At the r²SCAN level, a (100)-oriented Ta5VC6 surface (C2/m, No. 12) (13.2 Å film) (remark: doubtful: it includes the strain energy of another functional's geometry) shows a surface energy γ of 1.29 J m⁻².
At the PW91 level, a (100)-oriented Tl2CdGeTe4 surface (I-42m, No. 121) (8.3 Å film) (remark: doubtful: it includes the strain energy of another functional's geometry) shows a surface energy γ of 0.17 J m⁻².
According to RPBE, the (110) surface of SrZn2Ag (P4/mmm) (12.1 Å film) (remark: doubtful: it includes the strain energy of another functional's geometry) has a surface energy γ of 0.08 J m⁻².
According to LDA, a (10-10)-oriented Sn3SeTe2 surface (P-3m1, No. 164) (11.3 Å film) (remark: doubtful: it includes the strain energy of another functional's geometry) has a surface energy γ of 0.50 J m⁻².
According to revPBE, a (100)-oriented LaSn2 surface (Cmmm, No. 65) (6.8 Å film) (remark: doubtful: it includes the strain energy of another functional's geometry) has a surface energy γ of 0.74 J m⁻².
At the r²SCAN level, a (100)-oriented WTiO4 surface (Imm2, No. 44) (6.0 Å film) (remark: doubtful: it includes the strain energy of another functional's geometry) shows a surface energy γ of 0.61 J m⁻².
At the PET-OMat-S (machine-learned potential) level, a (11-20)-oriented ordered In0.2Ga0.8Sb surface (R3m, No. 160) (4.5 Å film) shows a surface energy γ of 0.34 J m⁻².
According to r²SCAN, a (010)-oriented PtPdSi2 surface (P2_1/m, No. 11) (7.1 Å film) (remark: doubtful: it includes the strain energy of another functional's geometry) has a surface energy γ of 1.57 J m⁻².
According to GGA-PBEsol, the (0001) surface of TaSi (P63/mmc) (19.7 Å film) (remark: doubtful: it includes the strain energy of another functional's geometry) has a surface energy γ of 1.35 J m⁻².
According to GGA-PBE, the (11-20) face of niccolite (NiAs) (3.6 Å film) has a surface energy γ of 0.54 J m⁻².
Measurements on NbC (Fm-3m) find a mean surface energy of 2.35 J/m². At the SevenNet-0 (machine-learned potential) level, the (001) surface of rock-salt NbC (Fm-3m) (11.2 Å film) shows a surface energy γ of 1.55 J m⁻².
According to MEAM (force field), a (110)-oriented L10 FeNi surface (3.5 Å film) has a surface energy γ of 2.06 J m⁻².